Calculated properties

orthorhombic ordered Sn0.5Si0.5O2 [Cmmm, No. 65] by PBE -> mean electronic relative permittivity 4.062, long-wavelength refractive index (mean over directions) 2.016
Cs3Sb2I9 [P-3m1], +0.8% biaxial strain in the (0001) plane by PBE -> mean electronic relative permittivity 5.068, long-wavelength refractive index (mean over directions) 2.251
orthorhombic HfSn2GeO8 [Pmmm, No. 47] by PBEsol (remark: doubtful) -> mean electronic relative permittivity 4.695, long-wavelength refractive index (mean over directions) 2.167
rhombohedral Sr2OTe [R-3m, No. 166] by PBE (remark: doubtful) -> mean electronic relative permittivity 5.883
trigonal ScAlP2 [P3m1, No. 156], P = 4 GPa by LDA -> mean electronic relative permittivity 9.300, long-wavelength refractive index (mean over directions) 3.050
tetragonal SrHfO3 by PBEsol -> mean electronic relative permittivity 4.444, long-wavelength refractive index (mean over directions) 2.108, birefringence (extraordinary less ordinary index) 0.033
orthorhombic CsCaI2Br [Pmmm, No. 47], (001) plane strained biaxially by +1% by PBEsol -> mean electronic relative permittivity 3.499
6H-SiC [P63mc] by PBE+D3(BJ) -> mean electronic relative permittivity 7.071, long-wavelength refractive index (mean over directions) 2.659, birefringence (extraordinary less ordinary index) 0.045 [measured: electronic permittivity 6.7 (6H, 300 K), refractive index 2.6 (6H, visible range), size of the birefringence 0.05 (6H, at 589 nm)]